| Compound | Space group | System | Functional | Remark | Result |
|---|---|---|---|---|---|
| Na3PoF | Pm-3m, no. 221 | point defect V(F)[0], 40-atom cell | HSE06 hybrid DFT | doubtful: the moment doesn't fit the electron count, so bands are partly filled on this k-mesh | calculated largest energy gap near the Fermi level 0.940 eV; calculated HOMO-LUMO gap 0.000 eV; net spin magnetisation per cell 0.750 μ_B; max. atomic spin moment m_s 0.012 μ_B |
| CuSbTe | Pnma, no. 62 | point defect Fe(Cu), 1 in 8 | r2SCAN meta-GGA | doubtful: the moment doesn't fit the electron count, so bands are partly filled on this k-mesh | net spin magnetisation per cell 2.787 μ_B; max. atomic spin moment m_s 2.840 μ_B |
| MoNiSi(010) slab | Pnma, no. 62 | 9.0 Å film | DFT (PBEsol) | - | WF 4.8 eV |
| TiNiAl5 | P4/mmm, no. 123 | point defect Ag(Ni), 1 in 4 | DFT (PBEsol) | - | energy of substitution 2.2 eV |
| Ti4Pd4Zn(001) slab | I4/mmm, no. 139 | 7.6 Å film | DFT (PBEsol) | - | WF 4.1 eV |
| Pb3CdSeTe3 | Pmmm | neutral Pb vacancy (site 2 of 2), 32-atom cell | B1WC | - | net spin magnetisation per cell 2 μ_B; max. atomic spin moment m_s 0.158 μ_B |
| CdAl4Sb4Se | Cm, no. 8 | - | r2SCAN meta-GGA | - | CBM effective mass 0.15 m_0 |
| PdNi5Se8 | I-4m2, no. 119 | point defect Se(i)[0], 28-atom cell | optPBE-vdW | - | DOS within ~0.4 eV of E_F 0.586 states/eV per atom |
| Fe4PtNi | Pmmm, no. 47 | - | DFT (PBEsol) | - | G_H 61.23 GPa; E_Hill 167.1 GPa; max. atomic spin moment m_s 2.686 μ_B; ν_VRH 0.365; longitudinal sound speed in the polycrystalline material 5.104 km s⁻¹; transverse wave speed c_T in a polycrystalline solid 2.356 km s⁻¹ |
| Sr2RuGa3 | P63/mmc | (10-10) surface, 14.9 Å film | r2SCAN meta-GGA | - | surface energy σ 0.7 J/m² |
| CaAuSb | P6_3mc, no. 186 | - | r2SCAN meta-GGA | - | DOS within ~0.2 eV of E_F 0.053 states/eV per atom; G_H 29.08 GPa; E_Hill 73.09 GPa; C11 139.0 GPa; C12 73.15 GPa; C13 22.27 GPa |
| RbCl | R3m | Cs substituting for Rb (site 1 of 2), 1 in 14 | BEEF-vdW | doubtful: it includes the strain energy of another functional's geometry | energy of substitution 0.0 eV |
| L12 Fe3Ga | - | point defect Be(Fe), 16.7% Be | r²SCAN-L | - | DOS within ~0.4 eV of E_F 0.564 states/eV per atom; spin polarization ratio near the Fermi energy -35.07 %; net spin magnetisation per cell 10.9 μ_B; max. atomic spin moment m_s 2.306 μ_B |
| K3MgZn2As3O12 | C2, no. 5 | - | HSE06 hybrid DFT | - | ΔE_f -1.8 eV/atom |
| ordered GaSe0.75S0.25 | Cm, no. 8 | - | SevenNet-l3i5+D3(BJ) (machine-learned potential) | - | average volume per atom 24 Å3/atom |
| Bi4Sb2Se4Te5 | Cm, no. 8 | - | rVV10 | - | G_H 18.90 GPa; E_Hill 47.74 GPa; ν_VRH 0.263 |
| Ti2Te | I4/mmm, no. 139 | - | DFT-LDA | - | DOS within ~0.4 eV of E_F 0.925 states/eV per atom |
| Cs4CrTe4(110) slab | I-42m, no. 121 | 15.9 Å film | HSE06 hybrid DFT | doubtful: the step to a band edge, which was taken from another method's bands, may not hold here | electron affinity (EA) 2.9 eV |
| CuGaSn3O8 | Cm, no. 8 | point defect V(O)[0] (site 4 of 6), 26-atom cell, from the pure elements | SevenNet-0 (machine-learned potential) | - | ΔE_f 3.9 eV |
| HgZn5S4Te2 | R3, no. 146 | point defect Sb(S) (site 1 of 2), 1 in 8 | DFT (PBEsol) | - | energy of substitution 2.2 eV |
| TiV2MoN4 | P3m1, no. 156 | - | HSE06 hybrid DFT | - | DOS within ~0.4 eV of E_F 0.253 states/eV per atom |
| cubic aluminium arsenide | - | point defect V(Al)[0], 54-atom cell | HSEsol | doubtful | net spin magnetisation per cell 3 μ_B |
| SrCaLa2In4 | R-3m, no. 166 | point defect Ag(In) (14-fold site), 1 in 16 | r2SCAN meta-GGA | - | a-axis lattice constant 5.577 angstrom; c 27.40 angstrom; ⟨d_NN⟩ (dopant site, 14-fold coordination) 3.634 angstrom; relative change in volume per atom -0.694 % |
| BeCu2I4 | I-42m, no. 121 | - | SevenNet-0 (machine-learned potential) | without LO-TO splitting | highest Γ-point phonon frequency 439 cm⁻¹ |